## tetragonal H6Sc2Y (space group I4/mmm, #139)
r2SCAN results
energy to give off H2: 2.25 eV per molecule
mass that the first step gives off as H2: 2.18 %